rev-vdW-DF2 predicts that the band of the O-H stretch of hydrogen-bonded OH bonded to La and Si (the higher in wavenumber of 2 such; one mode per cell) at the reacting site before the step La-O-H* + Hf(NMe2)4 → La-O-Hf(NMe2)3* + HNMe2 (earlier: LaCp3 binds at O-H and loses Cp as CpH, then H2O replaces the grafted group's Cp with OH, releasing CpH (twice)) on hydroxylated α-cristobalite SiO2(101) (single silanols, 4.9 OH/nm²) (1.6 nm² supercell) (remark: such values missed their lab check in r2SCAN+rVV10; other bonds also changed, which the equation doesn't show) has a ν̃_harm of 3120 cm^-1.